Computed values

OFR2 gives Co$_3$Cu$_7$ [C2/m] a net magnetization of 0.47 μB/atom. PET-OMat-S (machine-learned potential) gives Cr2ZnGa [I4/mmm] a shear modulus (VRH average) of 35.19 GPa, a VRH-averaged elastic modulus E of 92.34 GPa, a frequency of the highest optical mode at Γ in the computed cell of 268.8 1/cm, a Voigt-Reuss-Hill Poisson ratio ν$_{VRH}$ of 0.312, an aggregate compressional wave velocity V$_P$ of 4.185 km s⁻¹ and a transverse acoustic velocity v$_T$ in polycrystalline form of 2.187 km s⁻¹.